Compound, Symmetry, System, Theory, Remark, Highest zone-center phonon frequency [cm⁻¹]
BaCaBi2O4I2, Amm2, "+3% biaxial strain in the (001) plane, other dimensions held", DFT (PBEsol), without LO-TO splitting, 496
CuSnBi, F-43m, -, hybrid DFT (HSE06), without LO-TO splitting, 107